Computed values

Calculations on a Ta atom occupying a Pd lattice site (TaPd) in TiPd2 in #139 (1-in-18 replacement) with HISS yield a D(E) averaged from about 0.4 eV below to about 0.4 eV above E_F of 0.465 states/eV per atom.

With HISS, we obtain for a neutral Sn-on-Zr antisite (SnZr) (6-fold site) in Zr10NiSnSb4 in #5 (32 atoms per supercell) a D(E) averaged from about 0.4 eV below to about 0.4 eV above E_F of 0.560 states/eV per atom.

Calculations on a Pd atom occupying a Ni lattice site (PdNi) (site 2 of 4) in IrCo5Ni4 in #156 (8.33% Pd-doped) with r2SCAN yield a D(E) averaged from about 0.4 eV below to about 0.4 eV above E_F of 0.893 states/eV per atom, a spin polarization near the Fermi level of -62.18 %, a net spin magnetization integrated over the cell of 37.75 μ_B and a largest local magnetic moment (spin contribution) of 2.097 μ_B.

Calculations on LiFePb2O6 in #146 with HLE17 yield a D(E) averaged from about 0.4 eV below to about 0.4 eV above E_F of 0.032 states/eV per atom, a spin polarization near the Fermi level of 97.49 % and a largest local magnetic moment (spin contribution) of 3.993 μ_B.

With r2SCAN+SOC, we obtain for SrPd3Au2 in #191 a D(E) averaged from about 0.4 eV below to about 0.4 eV above E_F of 0.543 states/eV per atom.

With PBEsol, we obtain for a neutral Ir-on-Ni antisite (IrNi) in W2Ir9Ni in #123 (48 atoms per supercell) a D(E) averaged from about 0.4 eV below to about 0.4 eV above E_F of 0.746 states/eV per atom.

With SCAN, we obtain for Hf2VN2 in #12 a D(E) averaged from about 0.4 eV below to about 0.4 eV above E_F of 0.405 states/eV per atom.

Calculations on an Ag atom occupying a Ni lattice site (AgNi) (next to 9 Ni and 3 Si) in Ni5Si in #189 (1-in-30 replacement) with LDA yield a D(E) averaged from about 0.4 eV below to about 0.4 eV above E_F of 1.265 states/eV per atom.

Calculations on a Ga atom occupying a Si lattice site (GaSi) in tetragonal YSi2 (1-in-36 replacement) with vdW-DF-cx yield a D(E) averaged from about 0.4 eV below to about 0.4 eV above E_F of 0.429 states/eV per atom.

With PBEsol, we obtain for LaNbSi3 in #194 a D(E) averaged from about 0.4 eV below to about 0.4 eV above E_F of 0.422 states/eV per atom.

With optB88-vdW, we obtain for the neutral Pd vacancy (VPd) in Mg2Pd in #141 (48 atoms per supercell) a D(E) averaged from about 0.4 eV below to about 0.4 eV above E_F of 0.383 states/eV per atom.

Calculations on a Ga atom occupying a Sn lattice site (GaSn) (10-fold site) in Pt2Sn3 in #194 (4.17% Ga-doped) with HISS (remark: doubtful: differences from other cells or methods may come from unequal k-meshes, smearings or other settings) yield a D(E) averaged from about 0.4 eV below to about 0.4 eV above E_F of 0.239 states/eV per atom.

With HSE06, we obtain for Cu2Au7 in #162 a D(E) averaged from about 0.4 eV below to about 0.4 eV above E_F of 0.222 states/eV per atom.

With r2SCAN, we obtain for TaNb in Fd-3m a D(E) averaged from about 0.4 eV below to about 0.4 eV above E_F of 1.355 states/eV per atom.

Calculations on C substituting for N in LaN2 in I4/mmm (6.25% C) with r2SCAN yield a D(E) averaged from about 0.4 eV below to about 0.4 eV above E_F of 0.537 states/eV per atom.

Calculations on the neutral Ge vacancy (VGe) (next to 2 Co, 2 Ge, 2 Ni and 5 Si) in Co2Ni2Si3Ge5 in #8 (36 atoms per supercell) with HISS yield a D(E) averaged from about 0.4 eV below to about 0.4 eV above E_F of 0.212 states/eV per atom.